DFT results

optB88-vdW//r2SCAN+rVV10 run on amorphous SiO2 with 4.1 OH per nm², full inhibitor layer of hexafluoroacetylacetone (enol) (bound by Hhfac + OH* → C5HO2F6* + H2O), 1.45 nm² cell, 2.8 molecules per nm² (remark: r2SCAN+rVV10 missed its lab check on layers' densities and losses; one patch of a glass that a learned potential made; the full layer is unfavourable at 200 °C and 100 Pa; the slab has a lower form; this layer may not form) finished: mean per-molecule reaction energy (ΔE) = 0.07 eV, re-adsorption reaction energy of the least strongly bound molecule = 0.25 eV
PBE0-D3(BJ)//ωB97X-D3(BJ) run on gas-phase dissociative electron attachment e⁻ + Mg(vinyl)Cl → MgCl + C2H3⁻ (remark: not checked against measurements) finished: 0 K thermochemical limit for the reaction = 2.34 eV
a collision-limit estimate on PBE0-D3(BJ) run on gas-phase reaction SiH3Ph → SiH3 + Ph (remark: not checked against measurements) finished: upper-bound log10 k(p→∞) at 200 °C, with k in s⁻¹ = -24.5, upper-bound log10 k(p→∞) at 300 °C, with k in s⁻¹ = -16.9, upper-bound log10 k(p→∞) at 400 °C, with k in s⁻¹ = -11.6
r²SCAN run on a-InGaZnO (In:Ga:Zn = 1:1:4), Ga atom (bonded to 5 O; 3.39 Å from the defect) at an O vacancy (charge 0; the missing O was bonded to 1 Ga and 3 Zn; nearest metals Zn at 1.5 Å, Ga at 1.6 Å, Zn at 2.2 Å, Zn at 2.6 Å and Zn at 2.8 Å) (remark: such values missed their lab check; a learned potential made the glass; includes a lasting rearrangement of the glass) finished: nuclear quadrupole coupling constant C_Q of ⁷¹Ga = -19.5 MHz, η_Q = 0.74
rev-vdW-DF2 run on the reaction ZnCl2* → ZnCl* + Cl* on Cu(111) (remark: the saddle is mainly another motion than the bond's breaking) finished: length of the breaking Zn-Cl bond in the transition state = 2.42 Å, magnitude of the TS imaginary frequency with the slab atoms held fixed = 21 cm-1, net adsorbate charge at the transition state from Bader analysis = -0.36 e, ΔZPE‡ (forward) = 0.00 eV
PBE0-D3(BJ)//ωB97X-D3(BJ) run on gaseous AlF(NH2)2, name: diamidofluoroaluminium finished: vertical ionization energy = 9.43 eV
r²SCAN run on diamond-cubic Ge [No. 227], N–vacancy pair, at the measured lattice, charge -3, atom: N with 3 Ge at 1.95 to 1.96 Å, part of the defect finished: ground-state q_Bader(N) = -1.38 e
r2SCAN + dilute-defect thermodynamics run on TaSi2 [No. 180], off-center Si_Ta (remark: not checked against measurements) finished: effective energy of formation of the defect at low temperature, stoichiometric crystal = 3.37 eV
r2SCAN ΔSCF on r2SCAN+rVV10 geometries run on clean Mo(110), C atom (in C2H6Al; bonded to 3 H and Al, and to Mo of the surface) of the adsorbed product of the step AlMe3 → AlMe2* + Me*, coverage 0.89 per nm² (remark: its lab check passed, but had no case like this; the product may have lower forms) finished: C 1s BE (vs. E_F, one-point calibration to experiment) = 283.45 eV
HSE06//r2SCAN+rVV10 run on initially bare Si(100), with buckled dimers (p(2×2)), after adsorbing 5.1 H per nm², removal of one surface atom as SiH2(g), 1.18 nm² cell (remark: not checked against measurements; an upper bound) finished: energy of removal at the most favourable site found, using surface ligands where any are needed = 6.47 eV
B3LYP-D4/C-PCM run on intermediate in the aqueous cleavage of the Si-Si bond of SiH3-SiH3 (a cluster model of silicon) by NH3, 3 further explicit waters, etchant at 1 mol/L, direct path with no adduct; at this point: with the bond broken and a new group on the center finished: Si(central)–Si(leaving) bond length = 4.016 Å, length of the new Si-N bond = 1.825 Å, angle θ between the newly formed bond and the bond to the leaving group (LG) = 93 deg
r2SCAN-D4//ωB97X-D3(BJ) run on gas-phase dissociative electron attachment e⁻ + Si(iPr)F3 → SiF3⁻ + iPr (remark: not checked against measurements) finished: 0 K thermochemical limit for the reaction = 1.48 eV
r2SCAN+rVV10 run on isolated slab with 6 metal-atom layers built from bulk ferroelectric Pca21 ZrO2 in the (100) orientation, polar axis c, 1×2 cell, bare, doped with 1 Ti for Zr per 51 Å² cell, dopants in the outermost cation layer (remark: not checked against measurements) finished: dopant solution energy (rutile TiO2 consumed, monoclinic ZrO2 formed) = -0.543 eV per Ti, doping-induced shift of the dopant-side vacuum level relative to the far-side vacuum level = 0.85 eV
PBE0-D3(BJ)//ωB97X-D3(BJ) run on the gas-phase ion-pair formation e⁻ + SiCl(NH2)2 → SiCl(NH2)⁺ + NH2⁻ + e⁻ (remark: not checked against measurements) finished: 0 K thermochemical limit for the reaction = 10.88 eV
r²SCAN run on monoclinic ZrO2 [No. 14], Ru substitutional on Zr, net spin 1 μB at charge -1 and 0 μB at charge -2 finished: mass-weighted atomic displacement between the relaxed -1 and -2 charge states = 2.19 amu^½ Å, largest atom displacement on changing charge state, -1/-2 = 0.17 Å
transition-state theory on r2SCAN+rVV10 run on pristine TiN(100), reaction [C6H6N]* + Ru(tmm)(CO)3 → [C6H6N]Ru(tmm)(CO)2* + CO (Ru(tmm)(CO)3 = tricarbonyl(trimethylenemethane)ruthenium) at a full inhibitor layer of aniline (bound by aniline → C6H6N* + ½ H2; 4.5 per nm²), 1.78 nm² cell, gas at 10 Pa (remark: not checked against measurements; from a constrained structure, not a true saddle; its electronic state is in doubt; with estimated vibrations) finished: log10 of the pre-exponential factor for the reaction from the adsorbed state in s⁻¹ at 250 °C = 11.3, decadic logarithm of the rate coefficient in s⁻¹ for reaction out of the adsorbed state at 250 °C = -43.1
LC-ωPBE-D3(BJ)/SMD//B3LYP-D4 with no outer waters run on reaction of [Ti(C2H4NO2)(OH)3(H2O)] with C2H5NO2 in water to give [Ti(C2H4NO2)2(OH)2] and 2 H2O, ligand, in any protonation state: glycinate (remark: not checked against measurements, and ωB97M-V/SMD's mean absolute error on binding constants is 8.1 log units) finished: decimal logarithm of the equilibrium constant K at 25 °C = 4.5
ωB97M-V/C-PCM//B3LYP-D4 run on attack of F⁻(aq) that cleaves the Zr–O linkage in Zr(OH)3–OSi(OH)3 (a molecular model of zirconium silicate), 3 further explicit waters, etchant at 1 mol/L, a path on which the metal first binds the new group (remark: this method missed its lab check; includes the metal's uptake of water; the metal may hold too few waters; forms with a further bridge, which can be much lower, were left out) finished: free energy of the pre-reaction complex with respect to the isolated reactants at 25 °C = -70.8 kJ/mol, first transition-state free energy referenced to the reactants at infinite separation (zirconium–fluorine bond formation, 25 °C) = -19.8 kJ/mol, G_rel of the 1st intermediate (intact bond, new metal-bound group other than H2O, T = 25 °C, referenced to separated reactants) = -97.7 kJ/mol, G_rel of the 2nd TS (2 H transfers, T = 25 °C, zero at isolated reactants) = -57.7 kJ/mol, second-intermediate free energy referenced to the free reactants (bond not yet broken, entering group other than water bonded to the metal, 25 °C) = -71.7 kJ/mol, G_rel of the 3rd TS (Zr-O bond-breaking step, T = 25 °C, zero at isolated reactants) = -42.3 kJ/mol
RPBE run on NbN [Fm-3m], in shear on (111) along [11-2], other stresses relaxed (remark: in r2SCAN the structure is unstable, or nearly so, even before it's strained) finished: Cauchy shear stress τ under 1.4% shear deformation = 1.77 GPa, Cauchy shear stress τ under 3.5% shear deformation = 4.62 GPa, Cauchy shear stress τ under 7% shear deformation = 8.62 GPa, Cauchy shear stress τ under 8.8% shear deformation = 10.2 GPa, Cauchy shear stress τ under 9.6% shear deformation = 10.6 GPa, Cauchy shear stress τ under 10.5% shear deformation = 10.7 GPa
r²SCAN run on Al on Hf's site in a stack of amorphous HfO2 between Ru(0001) electrodes, 8.5 Å from the electrode's outer plane at interface 1, in the amorphous HfO2, at a site bonded to 7 O, 10.5×10¹³ per cm² (remark: one site in one model; the defect moves or rebonds away from this site; includes a wider rearrangement of the stack; not checked against measurements) finished: formation enthalpy at the electrode's Fermi energy, relative to fcc Al and hcp Hf metals = 1.75 eV
LDA run on perovskite SrTiO3 with 2 Sc for Ti and 1 O vacancy in 4 formula units, lowest arrangement found, stress-free, space group Cm (remark: not checked against measurements) finished: theoretical band gap = 2.9 eV
rev-vdW-DF2 run on O in place of one Si atom 4.9 Å below the Ni/Si-terminated NiSi(111) surface, axes b < a < c, O relaxes off the site (remark: this method missed its lab check on pure metals; a whole plane shifted sideways, so it may depend on the slab's size) finished: energy to replace one silicon atom with oxygen, using gaseous H2O minus H2 as the source and solid silicon as the sink = 2.98 eV
r²SCAN run on R3m InGaZnO4 with Hf substituted for 4% of the Ga atoms (4.9×10²⁰ cm⁻³), crystal with Ga and Zn in separate layers, periodic array of neutral dopants, at the undoped r2SCAN lattice, site symmetry 3m (remark: not checked against measurements) finished: mean nearest-neighbour distance of hafnium = 2.003 Å, minimum nearest-neighbour distance of Hf = 1.972 Å, longest Hf nearest-neighbor bond length = 2.054 Å, shift of Hf away from its nominal lattice site = 0.02 Å, mean nearest-neighbour distance at the substitution site in the pristine host = 1.932 Å
LAK on r2SCAN geometries run on amorphous Ga-Zn-O with Ga:Zn = 1:5, Zn atom (neighbours O at 1.94, 1.96 and 1.99 Å; H at 1.75 Å; nearest metal Zn at 2.77 Å; 1.75 Å from the defect) at interstitial H (charge 0; as H on metal; nearest metals Zn at 1.7 Å, Zn at 1.7 Å, Zn at 2.4 Å, Ga at 3.0 Å and Ga at 3.3 Å) (remark: a learned potential made the glass; the isotropic part lacks core polarization; this form is never the stable one in HSE06) finished: isotropic HFCC of ⁶⁷Zn = -15.1 MHz, smallest-magnitude principal value of the ⁶⁷Zn hyperfine tensor = 0.4 MHz, ⁶⁷Zn hyperfine coupling A_yy (intermediate-magnitude principal value) = -18.9 MHz, ⁶⁷Zn hyperfine coupling A_zz (largest-magnitude principal value) = -26.6 MHz
transition-state theory on r2SCAN+rVV10 run on vitreous HfAl2O5, one H2O molecule, at one cell's bottleneck, centred 1.73 Å from the nearest atom of the undisturbed glass, closest contact H to O 1.30 Å (remark: not checked against measurements; a learned potential made the glass; for the intact gas, which may also react with the glass; uncertain by an order of magnitude or more; a real film may be far more permeable) finished: log₁₀ gas permeability in mol·m/(m²·s·Pa), that cell, dilute limit, 200 °C = -31.2, log₁₀ gas permeability in mol·m/(m²·s·Pa), that cell, dilute limit, 400 °C = -26.8
r2SCAN on r2SCAN+rVV10 geometries run on amorphous InGaZnO4 with 6.9 OH per nm², surface O atom (bonded to 2 H and In; donating an H bond to O; 0.2 Å above the adsorbate-free surface's top heavy atom) beside intact adsorbed SiHCl3, coverage 0.86 per nm² (remark: one small patch, and a learned potential made the glass; the surface is metastable, as it has a lower form; at best metastable, as a reacted form is lower; a bond of the surface opens) finished: ground-state partial charge on O from Bader analysis = -1.32 e, final-state partial charge on O from Bader analysis, including the charge of the core hole = -0.83 e
HSE06//r2SCAN+rVV10 run on F-substituted α-MoO3(010) (initially bare, 7.0 O replaced per nm², 2 F per replaced O), reaction O(surface) + 2 HF(g) → 2 F(surface) + H2O(g), 1.29 nm² cell (remark: not checked against measurements; a rebuilt layer, which a real surface needn't reach; the slab may be too thin) finished: average ΔE of reaction over the coverage range from zero to the present coverage = -0.44 eV, average ΔE of reaction over the coverage range from 5.4 per nm² to the present coverage = -0.86 eV
r²SCAN run on an extra Ru atom in amorphous Ga2O3, charge +3, mean over cells' lowest sites (remark: this method missed its lab check; a learned potential made the glass) finished: NN distance around Ru = 1.96 Å
HSE run on near-interfacial V_O defect containing 2 added H atoms, a-HfO2 on a-InGaZn4O7, 0.9 Å into the amorphous InGaZn4O7 from interface 2 (remark: one site in one model) finished: integrated spin density in charge state 0 = 0.00 μ_B
r2SCAN+rVV10//rev-vdW-DF2 run on the reaction CH4* → CH3* + H* on Hf/N-terminated HfN(100) (remark: not checked against measurements; the program warned about an electronic state) finished: reaction energy with each species adsorbed separately = -0.50 eV
RPBE on r2SCAN+rVV10 geometries run on one Zr atom on free-standing monolayer 1H-MoS2 with two neighbouring empty S columns (remark: the same calculation in r2SCAN+rVV10 missed its lab check) finished: energy at the top of the pass-through barrier, relative to the atom far from the sheet = -3.46 eV, E_TS for penetration vs. adatom on the pristine sheet = -0.94 eV
r2SCAN+rVV10 run on anatase-type TiO2 with Si occupying 1 of the Ti sites in 8 formula units, (001) film at +2% biaxial strain, space group P-42m, the ideal anatase cell's axes a ≤ b (remark: this method missed its lab check; r2SCAN+rVV10 missed a lab check of how strain shifts anatase's soft mode) finished: frequency of the soft mode polarized along a = 38 cm-1, b-axis soft-mode frequency = 38 cm-1, frequency of the soft mode polarized along c = 233 cm-1, relative contribution of the soft mode to the lattice dielectric constant along a = 0.30, b-axis soft-mode contribution normalized to the b-axis ionic dielectric constant = 0.30, soft-mode share of the c-axis lattice permittivity = 0.13